Calculated properties

compound & space group & case & measured & theory & remark & result \\
\hline
cristobalite SiO$_2$(101) & P4$_1$2$_1$2 & 8.2 Å film & SiO2 (phase not stated): mean surface energy = 0.287 J/m² & PET-MAD-S 1.6+D3(BJ) (machine-learned potential) & - & surface formation energy 1.27 J m-2 \\
La3GeS2 & P-3m1 & (11-20) surface, 10.6 Å film & - & r²SCAN+SOC & doubtful: it includes the strain energy of another functional's geometry & surface formation energy 1.09 J m-2 \\
Sn$_3$In$_7$ & P6$_3$mc & Mg$_{In}$ center (6-fold site), 1 in 28 & - & hybrid DFT (HSE06) & - & electronic density of states near the Fermi level (within about 0.4 eV) 0.423 states/eV per atom \\
AlW$_5$ & C2/m & - & - & DFT (r2SCAN) & - & Debye temperature (elastic) 371.0 K \\
GaAl2As3 & P3m1 & (11-20) surface, 8.0 Å film & - & DFT (r2SCAN) & - & average distance from each atom to its closest neighbor 2.431 Å; film thickness measured between the outermost atomic centers 6.498 Å; shortest nearest-neighbor distance 2.418 Å \\
Sc2IrCo & Fm-3m & (110) surface, 8.9 Å film & - & hybrid DFT (HSE06) & - & WF 4.05 eV \\
Sn$_2$CuSr & - & thin (001)-oriented layer, about 9 Å thick, with Pb for the outermost Sn & - & PBEsol+D3(BJ) & - & electronic density of states near the Fermi level (within about 0.2 eV) 0.488 states/eV per atom \\
Y2Sc2AlN5 & C2/m & - & - & HISS & - & theoretical band gap 1.84 eV \\